Computed values

## rutile TiO2 with 1 Mg for Ti and 1 O vacancy in 8 formula units, lowest arrangement found, (110) film at 0% biaxial strain, space group Cm, the ideal rutile cell's axes a ≤ b, single domain at 0 K and fixed strain
r2SCAN+rVV10 with PBEsol's Born charges and ε∞ results
remark: this method missed its lab check; for one orientation of the dopants; the cell is polar, so this may be a frozen ferroelectric's response; undoped rutile TiO2 comes out much too soft
permittivity between fields of ±1 MV/cm (normal to the film): 74.2
polarization induced by 1 MV/cm (normal to the film, in the stiffer sense): 5.32 μC/cm²
energy density stored at 1 MV/cm (normal to the film, in the stiffer sense): 2.54 J/cm³

## SiHCl$_{3}$ on Si-terminated tetragonal WSi$_{2}$(112)
rev-vdW-DF2 results
longest Cl-Si bond length within the adsorbate: 2.05 Å
Si-H bond length within the adsorbate: 1.48 Å

## Pca2_1 HfO$_{2}$:(Gd,Ge) with 12.5% Gd and 6.25% Ge on the cation sublattice and 3.12% charge-compensating V_O on the O sublattice, fully relaxed (zero stress), one Hf$_{26}$Gd$_{4}$Ge$_{2}$O$_{62}$ SQS realization, single ferroelectric domain, Voigt axes 1 ∥ long lattice vector and 3 ∥ P counted from fluorite
GGA-PBEsol results
remark: not checked against measurements
piezoelectric constant d33: -1.7 pm/V
piezoelectric constant d31: 1.2 pm/V
piezoelectric constant d32: -1.9 pm/V
piezoelectric constant d15: 6.6 pm/V
piezoelectric constant d24: 17.2 pm/V
piezoelectric constant d33,f of a clamped film (along c): -1.98 pm/V

## single Ir atom on unsupported monolayer hexagonal BN with one B vacancy at 6% equibiaxial tensile strain
r2SCAN+rVV10 results
remark: not checked against measurements; leaving the opening costs more
barrier to pass through the sheet from where it lands: 0.77 eV